According to r²SCAN+rVV10//rev-vdW-DF2, CH3CHCH* → CH3CCH* + H* on the Al-terminated RuAl(100) surface (remark: not checked against measurements; the program warned about an electronic state) has a reaction energy for separately adsorbed reactants and products of 0.61 eV.
At the PBE0-D3(BJ) on r²SCAN+rVV10 geometries level, the reaction Si-CH3 + HCl → Si-Cl + CH4 of one molecule with one Si-CH3 bond in amorphous SiCN:H with a hydrogen content of 39 at.% (simulation cell Si36N22C28H54) (at one 1.87 Å bond picked for a low transition state and for a low product, with the attacked Si bonded to 2 N and 2 C, and the leaving C to 3 H and 1 Si at angles of 110°, 111° and 113° to the bond) (remark: the same calculation in r2SCAN+rVV10 missed its lab check on reaction energies; the glass is a bond-switching model) shows a reaction energy ΔE (from the isolated molecule and bare glass, byproduct released as gas, negative if favorable) of -1.30 eV.
At the optB88-vdW//r²SCAN+rVV10 level, the reaction HfCl4 → HfCl3* + Cl* at a full inhibitor layer of butylamine (bound by BuNH2 → C4H10N* + ½ H2; 6.1 per nm²), less one molecule per cell, on bare tungsten(110) (1.48 nm² supercell) (remark: not checked against measurements; the inhibitors move aside, over an unknown barrier) shows an E(adsorbed products) − E(separated reactants) of 0.51 eV.
At the r²SCAN+rVV10//rev-vdW-DF2 level, the surface reaction Al(CH3)Cl_ads → AlCl_ads + CH3_ads at the Al/Co-terminated (110) surface of CoAl (remark: this method puts whole depositions too far uphill; the slab's lower magnetic state isn't used) shows a reaction energy for separately adsorbed reactants and products of -0.37 eV.
At the rev-vdW-DF2//r²SCAN+rVV10 level, the ligand transfer F* + NbCl5 → Cl* + NbFCl4, which hands Cl to a top Zn atom (originally bonded to 4 F and 1 O) on fluorinated (10-10)-oriented wurtzite ZnO, fluorine areal density 11.9×10¹⁴ cm⁻² (1.34 nm² surface cell) (remark: not checked against measurements; the surface is metastable, as it has a lower form) shows an energy of reaction between the separated reactants and the separated products of -0.74 eV, an energy of reaction from the isolated reactants to the adsorbed products, without desorption of -1.49 eV and a ΔE_des of the gaseous product of 0.75 eV.
At the r²SCAN+rVV10 level, the reaction Ru(dmpd)2 → C14H21Ru* + H* (by C-H scission; Ru(dmpd)2 = bis(2,4-dimethylpentadienyl)ruthenium) on Cu2O(100) with 5.6 bridging OH per nm² (a model of copper's native oxide) (1.43 nm² cell) (remark: not checked against measurements) shows an E(adsorbed products) − E(separated reactants) of 0.25 eV.
According to optB88-vdW//r²SCAN+rVV10, the reaction [O]* + Mo(NMe2)4 → NMe2* + [O]Mo(NMe2)3 (Mo(NMe2)4 = tetrakis(dimethylamido)molybdenum) at a full inhibitor layer of acetic acid (bound by AcOH → C2H3O* + O* + ½ H2; 3.9 per nm²) on bare molybdenum(110) (1.54 nm² supercell) (remark: not checked against measurements) has an E(separated products) − E(separated reactants) of 0.66 eV.
At the r²SCAN+rVV10//rev-vdW-DF2 level, the splitting of surface-bound CHNH2 into surface-bound CNH2 and one hydrogen adatom on the nickel/silicon-terminated (010) face of NiSi (b the shortest axis, c the longest) (remark: not checked against measurements) shows a reaction energy for separately adsorbed reactants and products of 0.22 eV.
At the r²SCAN on r²SCAN+rVV10 geometries level, the reaction Si-N + NH3 → Si-NH2 + H-N of one molecule with one Si-N bond in Si-rich a-SiN:H with 13 at.% H (Si52N56H16 model) (one representative bond, length 1.71 Å, reacting Si center with 1 H and 3 N neighbors, departing N with 3 Si at 115° and 118° relative to the bond) (remark: the same calculation in r2SCAN+rVV10 missed its lab check on reaction energies; the glass is a bond-switching model; other bonds change too; the attacked bond doesn't fully break; includes a lasting rearrangement of the glass) shows a net reaction energy E_rxn (reference: molecule in vacuum and empty glass matrix, negative values favorable) of 1.85 eV.
According to rev-vdW-DF2//r²SCAN+rVV10, the reaction Cl* + H* → HCl(g) (recombinative desorption) at neighbouring atoms of two dimers in one row (Si-Cl and Si-H) on hydrogen-covered Si0.75Ge0.25 (001) surface with 2×1 periodicity, apart from the reaction site, with in-plane lattice constrained to silicon (ε = −1.0%) (2.36 nm² surface cell) (remark: not checked against measurements; one random arrangement of the alloy) has a reaction energy with products at infinite separation of 3.13 eV.
According to rev-vdW-DF2, the reaction Ni(tmeda)Cl2* + SiH3* → Ni(tmeda)Cl* + SiH3Cl* on Ni-terminated δ-Ni2Si(100) (axes b < a < c) (tmeda: tetramethylethylenediamine) (remark: this method puts whole depositions too far uphill) has a reaction energy for separately adsorbed reactants and products of -0.82 eV.
According to r²SCAN+rVV10, the reaction Si-O + CH3OH → Si-OCH3 + H-O of one molecule with one Si-O bond in amorphous SiO2 (at one 1.63 Å bond picked for a low transition state, with the attacked Si bonded to 4 O, and the leaving O to 2 Si at an angle of 125° to the bond) (remark: this method missed its lab check on reaction energies; a learned potential made the glass) has a net reaction energy E_rxn (reference: molecule in vacuum and empty glass matrix, negative values favorable) of -0.72 eV.
According to rev-vdW-DF2, the reaction MoOBr4* → MoOBr3* + Br* on Mo/N-terminated β-Mo2N(001) (remark: this method puts whole depositions too far uphill) has a reaction energy for separately adsorbed reactants and products of -1.15 eV.
According to rev-vdW-DF2, CH3CH2CH(ads) → CH3CH2C(ads) + H(ads) on Al-terminated θ-phase CuAl2(001) (remark: not checked against measurements) has a reaction energy for separately adsorbed reactants and products of 0.39 eV.
At the rev-vdW-DF2 level, the formation of AlI2* and CH3CH(CH2)CH3* from Al(CH3CH(CH2)CH3)I2* on the Al-terminated γ-TiAl(110) slab (remark: this method puts whole depositions too far uphill) shows a reaction energy for separately adsorbed reactants and products of 0.12 eV.
At the RPBE//rev-vdW-DF2 level, detachment of the CH2CHCHCHCHCH ring from Rh(cyclo[CH2CHCHCHCHCH])* on Rh(111), with both the ring and Rh remaining adsorbed (remark: this method puts whole depositions too far uphill) shows a reaction energy for separately adsorbed reactants and products of 0.10 eV.
According to rev-vdW-DF2, CCOH(ads) → CCO(ads) + H(ads) on the Ru(10-15) surface (remark: not checked against measurements) has a reaction energy for separately adsorbed reactants and products of -0.37 eV.
At the rev-vdW-DF2 level, the reaction CHNC* → CH* + CN* on Ni(111) (remark: not checked against measurements) shows a reaction energy for separately adsorbed reactants and products of -0.69 eV.
According to RPBE//r²SCAN+rVV10, the etch step (*Si)2SiBr2 + HBr(g) → (*Si)SiBr3 + *SiH (HBr breaking the Si-Si back bond; once the site has reacted with 1 Br2) on (2×1)-reconstructed Si(100) carrying one Br on every dimer atom (1.18 nm² surface cell) (remark: not checked against measurements; includes the strain of a crowded layer; one ligand starts as a bridge to another atom; other bonds change too) has a ΔE from the separated reactants to the product of -2.79 eV.
According to rev-vdW-DF2//r²SCAN+rVV10, the etch step *AlBr2 + *Br → AlBr3(g) (the Al is an adatom, and takes Br from the terrace) on Al(111) with 3.6×10¹⁴ cm⁻² Br adsorbed on the terrace (1.10 nm² surface cell) (remark: not checked against measurements) has a ΔE_rxn (to separated products) of 1.16 eV, an E_rxn to the adsorbed product state of -0.32 eV and a ΔE_des of the gaseous product of 1.48 eV.
According to HSE06-D3(BJ)//r²SCAN+rVV10, the etch step (*N)2SiF2 + FNO(g) → (*N)SiF3 + *N(NO) (FNO breaking the Si-N back bond; once the site has reacted with 1 HF) on amorphous Si3N4 with 4.3 F and 4.3 NH per nm² (at the Si that starts bonded to F at 1.58, F at 1.58, N at 1.72 and N at 1.74 Å, whose 1.72 Å bond breaks, 1.16 nm² cell) (remark: not checked against measurements; its edge-sharing tetrahedra may be unusually reactive; one patch of a glass that a learned potential made; one site of one small amorphous model; the surface is metastable, as it has a lower form) has a reaction energy ΔE_r (product relative to isolated reactants) of -1.16 eV.
At the RPBE//rev-vdW-DF2 level, the reaction cyclo[CH2CH2CHCHCH]* → CpH* + H* on Al/Rh-terminated RhAl(110) (remark: not checked against measurements) shows a reaction energy for separately adsorbed reactants and products of -0.22 eV.
According to r²SCAN+rVV10, the reaction Al-O + NH3 → Al-NH2 + H-O of one molecule with one Al-O bond in a-HfAl2O5 (one scissile bond of 1.8 Å selected for a low-lying transition state, with 4 O around the target Al and 3 Al around the leaving O, whose other bonds are at 120° and 131° to it) (remark: this method missed its lab check on reaction energies; a learned potential made the glass; other bonds change too; the search is unsure in glasses with a metal; includes a lasting rearrangement of the glass) has a net reaction energy E_rxn (reference: molecule in vacuum and empty glass matrix, negative values favorable) of -0.12 eV.
According to rev-vdW-DF2//r²SCAN+rVV10, the reaction Ge (second layer) + Si (top layer) → Ge (top layer) + Si (second layer) (direct exchange between the top two layers; the two bonded atoms swap places directly, with no adatom or vacancy to help) on Cl-covered Si(001)-2×1 (2.36 nm² cell) (remark: not checked against measurements) has a reaction energy ΔE of 0.31 eV.